First-principles data

Ba2MgH6 (barium magnesium hydride) (P-3m1)
functional: r2SCAN
E(VB) − E(VB−1): 0.00 eV

Fr2Cu3SnF12 (francium copper tin fluoride) (R-3m)
functional: r2SCAN+U
energy above the ground-state hull: 0.0 meV/atom
mass per unit volume: 5.42 g/cm³
ΔEf with SOC: -2.440 eV/atom

CsPuCl4 (cesium plutonium chloride) (P2_1/c)
functional: r2SCAN+U
average QTAIM atomic volume of Cs: 40.9 Å³
average QTAIM atomic volume of Pu: 20.9 Å³
average QTAIM atomic volume of Cl: 35.8 Å³

barite-type CaSO4
functional: r2SCAN
E(VB) − E(VB−1): 0.00 eV

RbNa2CeBr6 (rubidium sodium cerium bromide) (R3)
functional: r2SCAN+U
energy separation to the next valence band of the same spin: 1.34 eV
energy distance to the opposite-spin VBM: 1.34 eV

TlYBi2O6 (thallium yttrium bismuth oxide) (R3)
functional: r2SCAN
m* of holes parallel to the (001) plane: 4.9 m_0
mh* along c: 6.9 m_0

CsErTa6Br18 (cesium erbium tantalum bromide) (P-31c)
functional: r2SCAN+rVV10
ΔEf: -1.30 eV/atom

Ca-Cu-Ga compound Ca12Cu6Ga (Im-3)
functional: r2SCAN
dNN(Cu–Cu): 2.37 Å
nearest-neighbour bond length d(Ca–Cu): 2.92 Å
nearest-neighbour bond length d(Ca–Ga): 3.56 Å

Ti-Fe-Au compound Ti2FeAu (P4/mmm)
functional: r2SCAN
DOS at the Fermi level: 0.71 per eV per atom

K2NpSnCl8 (potassium neptunium tin chloride) (P2/m)
functional: r2SCAN+U
Np local moment: 2.88 Bohr magnetons

La4RhSe3 (lanthanum rhodium selenide) (Cmmm)
functional: r2SCAN+rVV10
lightness (L*): 59
a*: 5
b*: -8
CIELAB chroma C*: 9

Ti-Mn-Co compound TiMnCo4 (F-43m)
functional: r2SCAN
calculated energy gap: 0.00 eV

TiRhGa2 (Cmcm)
functional: r2SCAN
real part of the dielectric constant at a wavelength of 633 nm: 0.56
absorptive part ε2 of the complex permittivity for 633 nm light: 20

Bi2MgInO6 (bismuth magnesium indium oxide) (R3)
functional: r2SCAN
energy above the ground-state hull: 85 meV/atom
cohesive energy Ec: 4.20 eV/atom
mass per unit volume: 8.04 g/cm³
ΔEf with SOC: -1.534 eV/atom

LaPd2SnSb (lanthanum palladium tin antimonide) (P4/nmm)
functional: r2SCAN
reflectance at 450 nm: 38 %
reflectance at 550 nm: 53 %
reflectance at 633 nm: 52 %
reflectance at 650 nm: 52 %

Ta-Nb-Au compound TaNb2Au2 (I4/mmm)
functional: r2SCAN
average imaginary part of the interband relative permittivity (800–2500 nm): 35